Simulation summary

| Compound | System | Functional | Remark | Decadic logarithm of the ZPVE-corrected rate constant of the reverse reaction in s⁻¹ at 125 °C | Decadic logarithm of the ZPVE-corrected rate constant of the reverse reaction in s⁻¹ at 400 °C |
|---|---|---|---|---|---|
| SiO2/Si0.75Ge0.25(001) strained to Si | Si dangling bond (backed by two Si and one Ge, a model of the Pb1 centre) near the interface, 1.0 Å into the Si0.75Ge0.25 from interface 1, total charge 0, reaction: Si-H + HF → Si-F + H2 | r²SCAN+rVV10 + transition-state theory with a kT/h prefactor | one path at one site in one model; the products have a lower arrangement; not checked against measurements | -5.6 | 2.2 |
| an O vacancy near the interface of SiO2 on Si(001) | 0.0 Å into the Si from interface 1, total charge 0, reaction: Si-Si + H2 → Si-H + H-Si | HSE06 + transition-state theory with a kT/h prefactor | one path at one site in one model; the products have a lower arrangement; not checked against measurements | -6.0 | 1.9 |
| regular Si-O bond near the interface of HfO2/SiO2 on Si0.75Ge0.25(001) strained to Si | 0.5 Å into the amorphous SiO2 from interface 1, the upper (001) face of Si0.75Ge0.25 against SiO2, total charge 0, reaction: Si-O + H2 → Si-H + H-O | r²SCAN + transition-state theory with a kT/h prefactor | one path at one site in one model; may include a change elsewhere in the stack; not checked against measurements | 3.3 | 7.5 |